Computed values

crystal & case & method & remark & isotropic ¹³⁹La hyperfine coupling a [MHz] & axial ¹³⁹La hyperfine coupling b (A∥ = a + 2b) [MHz] \\
\hline
A-type La2O3 & substitutional Zr on the La site next to substitutional F on the O site, charge -1, spin 1/2, on the O site with 6 La at a mean 2.73 Å, about C1 symmetry, nucleus: La with 7 O at 2.31 to 2.78 Å, 6.68 Å from the atom with the most spin & PBEsol on HSE06 geometries & the cell is far too small for this state; the isotropic part lacks core polarization & 21.2 & -0.35 \\